Task: estimate the RPBE on r²SCAN geometries result for Re dissolved in tantalum nitride (TaN) [P-62m] (rich limits set by the pure elements or spontaneous vacancies, ignoring other compounds) (remark: not checked against measurements; may not be converged with the cell's size; this route is in doubt).
Answer: equilibrium activation energy of diffusion as an interstitial, from its most stable site (Ta-rich) 8.07 eV and equilibrium activation energy of diffusion as an interstitial, from its most stable site (N-rich) 10.04 eV

Task: estimate the RPBE on r²SCAN geometries result for Li dissolved in tantalum nitride (Ta<sub>4</sub>N<sub>5</sub>) [I4/m] (rich limits set by the pure elements or spontaneous vacancies, ignoring other compounds) (remark: not checked against measurements; this route is in doubt).
Answer: equilibrium activation energy of diffusion as an interstitial, from its most stable site (Ta-rich) 5.09 eV and equilibrium activation energy of diffusion as an interstitial, from its most stable site (N-rich) 5.88 eV

Q: What does RPBE on r²SCAN geometries give for dissolved Pd in TiSi [Pnma] (rich limits set by the pure elements or spontaneous vacancies, ignoring other compounds) (remark: not checked against measurements)?
A: The equilibrium activation energy of diffusion as an interstitial, from its most stable site (Ti-rich) is 4.87 eV and the equilibrium activation energy of diffusion as an interstitial, from its most stable site (Si-rich) is 4.17 eV.

Task: estimate the RPBE on r²SCAN geometries result for Os dissolved in ruthenium silicide (RuSi) [Pm-3m] (rich limits set by the pure elements or spontaneous vacancies, ignoring other compounds) (remark: not checked against measurements).
Answer: equilibrium activation energy of diffusion as an interstitial, from its most stable site (Ru-rich) 8.16 eV and equilibrium activation energy of diffusion as an interstitial, from its most stable site (Si-rich) 8.63 eV

Q: What does RPBE on r²SCAN geometries give for Cr dissolved in titanium nitride (Ti<sub>2</sub>N) [P4<sub>2</sub>/mnm] (rich limits set by the pure elements or spontaneous vacancies, ignoring other compounds) (remark: not checked against measurements; this route is in doubt)?
A: The equilibrium activation energy of diffusion as an interstitial, from its most stable site (Ti-rich) is 3.25 eV and the equilibrium activation energy of diffusion as an interstitial, from its most stable site (N-rich) is 5.03 eV.

Q: What does optB86b-vdW on r²SCAN geometries give for Cd dissolved in titanium boride (TiB<sub>2</sub>) [P6/mmm] (rich limits set by the pure elements or spontaneous vacancies, ignoring other compounds) (remark: not checked against measurements; may not be converged with the cell's size; this route is in doubt)?
A: The equilibrium activation energy of diffusion as an interstitial, from its most stable site (Ti-rich) is 8.81 eV and the equilibrium activation energy of diffusion as an interstitial, from its most stable site (B-rich) is 11.84 eV.

Task: estimate the PBEsol on r²SCAN geometries result for Cd dissolved in titanium carbide (TiC) [Fm-3m] (rich limits set by the pure elements or spontaneous vacancies, ignoring other compounds) (remark: not checked against measurements).
Answer: equilibrium activation energy of diffusion as an interstitial, from its most stable site (Ti-rich) 8.01 eV and equilibrium activation energy of diffusion as an interstitial, from its most stable site (C-rich) 7.34 eV

Task: estimate the r2SCAN meta-GGA result for W dissolved in titanium silicide (TiSi<sub>2</sub>) [Cmcm] (rich limits set by the pure elements or spontaneous vacancies, ignoring other compounds) (remark: not checked against measurements).
Answer: equilibrium activation energy of diffusion as an interstitial, from its most stable site (Ti-rich) 5.45 eV and equilibrium activation energy of diffusion as an interstitial, from its most stable site (Si-rich) 6.26 eV